First-principles data

Task: estimate the LDA (VWN) result for rutile HfO2 (remark: doubtful: it includes the strain energy of another functional's geometry).
Answer: energy relative to the fluorite phase 20.28 meV atom⁻¹